- Sr$_{2}$HoReO$_{6}$ (space group Fm$\bar{3}$m, no. 225): r²SCAN average on-site plus induced spin moment μ$_{s}$ per Re 1.97 μ_B
- RbAg2HfBr8 (space group P-1): r²SCAN+rVV10 occupied Br 4p band centre relative to E$_{F}$ -2.39 eV
- Ba$_{2}$LaFe$_{3}$O$_{8}$ (space group P4/mmm, no. 123): r²SCAN+U Fe 3d PDOS per atom integrated over occupied states 5.7, occupied Fe 3d band center relative to the valence band maximum -6.12 eV, O 2p PDOS per atom integrated over occupied states 5.1, occupied O 2p band center relative to the valence band maximum -3.00 eV
- Y$_{2}$Co$_{2}$NiB$_{6}$ (space group Cmmm, no. 65): r²SCAN volume per atom 10.4 Å³ per atom
- V$_{3}$Mo$_{2}$B$_{6}$ (space group Cmmm, no. 65): r²SCAN R(450 nm) 47 %, R(550 nm) 50 %, R(633 nm) 55 %, R(650 nm) 55 %
- Ca$_{5}$CuZn$_{4}$ (space group P4/mmm, no. 123): r²SCAN volume-specific absorption cross-section σ$_{abs}$/V of a small sphere in H₂O (400–700 nm) 35 μm²/μm³, volume-specific absorption cross-section σ$_{abs}$/V of a small sphere in H₂O (700–1350 nm) 5.4 μm²/μm³
- Y$_{4}$AgBiS$_{8}$ (space group R3m, no. 160): r²SCAN+rVV10 Pugh's ductility index (B/G) 3.70, longitudinal wave velocity 4.52 km/s, transverse elastic wave velocity v$_{t}$ 2.02 km/s, average sound speed v$_{avg}$ 2.27 km/s, θ$_{Debye}$ 229 K, minimum lattice thermal conductivity κ$_{min}$ 0.54 W/m-K
- sanguite (potassium trichlorocuprate(II)): r²SCAN+U Cu quadrupolar coupling constant C$_{Q}$ (absolute value) 69.1 MHz, highest-frequency Cu NQR line 34.6 MHz
- ordered Hf$_{2}$Sn$_{0.5}$Si$_{0.5}$ (space group P4/mcc, no. 124): r²SCAN silicon electric field gradient (V$_{zz}$) 4.77 ×10²¹ V/m², η$_{Q}$(Si) 0.00
- Hf$_{2}$AlSi$_{3}$ (space group Amm2, no. 38): r²SCAN NN Si–Si separation 2.46 Å, nearest-neighbour Al–Si distance 2.62 Å, nearest-neighbour Hf–Si distance 2.69 Å
- RbAg3Br4 (space group I-42m): r²SCAN+rVV10 mean atoms-in-molecules (AIM) charge on Rb 0.83 e, mean atoms-in-molecules (AIM) charge on Ag 0.49 e, mean atoms-in-molecules (AIM) charge on Br -0.57 e
- Cs$_{3}$La$_{2}$DyS$_{6}$ (space group C2/m, no. 12): r²SCAN+rVV10 heat of formation -2.18 eV/atom
- Fr2Ga2As2O7 (space group Imm2): r²SCAN shifted to the HSE06 gap refractive index extrapolated to infinite wavelength 1.75, ε$_{∞}$ 3.06, n(589 nm) 1.78, birefringence in the long-wavelength limit 0.036, Δn at 589 nm 0.040, Abbe coefficient 36
- ZrNiP (space group P63/mmc): r²SCAN nearest-neighbour Ni–P distance 2.15 Å, nearest-neighbour Zr–P distance 2.83 Å
- HfZrCSb (space group P$\bar{3}$m1, no. 164): r²SCAN product of resistivity and electron mean free path along the least favourable axis 19.3 ×10⁻¹⁶ Ω m²
- Na2BaCeSe4 (space group P2/m): r²SCAN+rVV10 shifted to the HSE06 gap theoretical energy difference ΔE (absorption onset minus band gap) 0.25 eV, photon energy at which the direct absorption coefficient reaches 10 μm⁻¹ 2.16 eV, α$_{direct}$ at λ = 589 nm 6.7 per μm, maximum theoretical PV efficiency for a 0.5-micrometer-thick absorber (direct absorption only) 23.1 %
- ordered CsNaPSe$_{3}$ (space group C2/m, no. 12): HSE theoretical smallest direct band-gap energy E$_{g}$,dir 2.39 eV, theoretical SOC-corrected band gap 2.35 eV
- monoclinic gallium sesquisulfide (space group Cc, no. 9): r²SCAN electron effective mass at 3° from the normal to the ab plane 0.23 m0, electron effective mass m$_{e}$* along the b direction 0.35 m0, electron effective mass m$_{e}$* at 3° from a 0.36 m0
- CH$_{2}$ClF (R-31) (space group P2$_{1}$, no. 4): r²SCAN+rVV10 shifted to the HSE06 gap refractive index extrapolated to infinite wavelength 1.55, ε$_{∞}$ 2.40, n(589 nm) 1.56, birefringence in the long-wavelength limit 0.150, Δn at 589 nm 0.157, Abbe coefficient 65
- YRh$_{5}$ (space group P6/mmm, no. 191): r²SCAN ω$_{p}$ 5.26 eV, Fermi velocity v$_{F}$ (rms) 3.86 ×10⁵ m/s, resistivity–mean free path product (ρλ) 7.51 ×10⁻¹⁶ Ω m², ω$_{p}$,min 4.93 eV, max. plasma freq. 5.88 eV, ρλ product along the best axis 5.92 ×10⁻¹⁶ Ω m²
- Ti$_{5}$Ru$_{4}$Rh (space group P4/mmm, no. 123): r²SCAN unscreened intraband plasma energy 3.90 eV, lowest unscreened intraband plasma energy over electric-field directions 3.38 eV, lowest plasmon frequency 10.83 eV, solar energy absorption of an opaque layer 44 %, daylight transmission at 10 nm thickness 13 %, spectral width of the indefinite-permittivity range 0.00 eV
- Zr$_{2}$Mo$_{3}$Ge$_{4}$ (space group P2$_{1}$/c, no. 14): r²SCAN g(E$_{F}$) 0.63 per eV per atom
- Sb2O2BrCl (space group P4mm): r²SCAN+rVV10 electron density-of-states effective mass 0.42 m0, N$_{c}$ at 300 K 6.9e+18 cm⁻³, gap to the next-higher conduction band 0.37 eV, effective hole mass 0.92 m0, hole DOS effective mass 3.0 m0, valence band effective density of states N$_{v}$ at 300 K 1.3e+20 cm⁻³
- Rh$_{2}$PtSb (space group Immm, no. 71): r²SCAN volume-specific absorption cross-section σ$_{abs}$/V of a small sphere in H₂O (400–700 nm) 15 μm²/μm³, volume-specific absorption cross-section σ$_{abs}$/V of a small sphere in H₂O (700–1350 nm) 4.0 μm²/μm³